First-principles data

r²SCAN gives tetragonal Ni12P5 a ΔEf of -0.48 eV per atom. r²SCAN gives Zr3O3N2 (#63) a magnetic moment of 0.00 Bohr magnetons per atom. the study of doping limits (r2SCAN+rVV10, against HSE06's band edges) predicts that Hg3CdTe4 (#121) has an EC − EF at the n-type doping limit of -0.53 eV and a p-type pinning energy relative to the VBM of -0.30 eV. r2SCAN+rVV10 predicts that Ba15MoP48 (#1) (remark: the magnetic order is undecided) has a magnetic moment of 0.03 Bohr magnetons per atom. r2SCAN+rVV10 predicts that a (101)-oriented surface of Sn5Se7 (#12) has a surface energy γ of 0.32 J/m2. GGA-PBEsol predicts that cubic Laves phase YIr2 has a magnetic moment of 0.00 Bohr magnetons per atom. r2SCANh gives In2GeSe (I-42d) a computed VBM–CBM gap of 0.61 eV. r²SCAN gives a (001)-oriented surface of Ti2Mo3Si3 (#87) a surface energy γ of 2.24 J/m2. HSE06 gives Mg2ZnO3 (Immm) a computed VBM–CBM gap of 4.76 eV. HSE06 gives Ag2In2SiS6 (Cc) a computed VBM–CBM gap of 2.09 eV. Experiment gives Ag2In2SiS6 (Cc) an optical gap of 2.06 eV (single crystal, 200 K). HSE06 gives Zn5TeSe4 (I-4m2) a computed smallest direct gap of 2.07 eV and a computed band gap in the presence of spin-orbit coupling of 1.84 eV. r²SCAN gives SrHf4N6 (#12) a shear modulus G of 99 GPa and an elastic modulus of 249 GPa. r2SCAN+rVV10 gives a (010)-oriented surface of Ag4SnSe5 (#2) an electron work function of 5.26 eV. r²SCAN gives La16Pd31PtB32C16 (#121) a density of 8.04 g/cm³, an energy relative to competing phases of 28 meV per atom, a cohesive energy Ec of 5.96 eV per atom and a density of states at the Fermi energy of 0.36 per eV per atom. r2SCAN, against HSE06's band edges predicts that the Ti_W defect in monoclinic WO3 (#14) has an EC − ED of 1.53 eV, an acceptor ionization energy of 1.37 eV and an ionisation energy of the defect's deepest level with respect to the closer band edge of 1.37 eV. r2SCAN+rVV10 predicts that La3CuSn2 (#62) has a shear modulus G of 32 GPa and an elastic modulus of 81 GPa. r2SCAN+rVV10 predicts that CdInCrS4 (#74) has a shear modulus G of 29 GPa and an elastic modulus of 78 GPa. r2SCAN+rVV10 gives Sr2CdIn3 (#8) a volume per atom of 28.9 Å³ per atom. r²SCAN gives the Cu_i defect in ThFeAsN (#129) a Cu–host binding energy for a single guest atom of -2.25 eV, a relaxation volume of one Cu interstitial of 18.8 Å3 and a change in total magnetization of the cell upon insertion of one Cu atom of 1 μB. r2SCAN+rVV10 predicts that a (112)-oriented surface of NaCdBi (#62) has a surface energy γ of 0.47 J/m2. r²SCAN predicts that PdIrO4 (#10) has a magnetic moment of 0.00 Bohr magnetons per atom. r²SCAN gives the H_i defect in LaMg4In2 (#58) a H–host binding energy for a single guest atom of -0.03 eV, a relaxation volume of one H interstitial of 4.7 Å3 and a change in total magnetization of the cell upon insertion of one H atom of 0.00 μB. HSE06 gives BiZrO4 (#2) a computed smallest direct gap of 2.11 eV. r2SCANh predicts that Ba8CaZn7As8F8 (#119) has a volume per atom of 22.1 Å³ per atom. r2SCAN+U predicts that double perovskite CaMnTi2O6 (#105) has a shear modulus G of 104 GPa and an elastic modulus of 262 GPa. r²SCAN predicts that the (111) surface of CoAl2 (Fd-3m) (no spin) has an electron work function of 3.73 eV. r²SCAN gives Zr2GeTe (#194) a bulk modulus B of 103 GPa. r²SCAN gives MgPt2Ga2 (#164) a shear modulus G of 43 GPa and an elastic modulus of 117 GPa. r²SCAN gives a (001)-oriented surface of K2SnTe3 (#64) a surface energy γ of 0.19 J/m2. r²SCAN predicts that the S_i defect in TaW7 (#229) has a relaxation volume of one S interstitial of 20.1 Å3 and a change in total magnetization of the cell upon insertion of one S atom of 0.00 μB. r²SCAN predicts that YNi3ZnAl (#10) (remark: 27% if the elements aren't told apart) has a fraction of the Wulff shape covered by the predominant {hkl} family of 16 %. r²SCAN gives kesterite-type Ag2ZnGeS4 (elements: metals) a lowest antisite pair formation energy of 0.57 eV.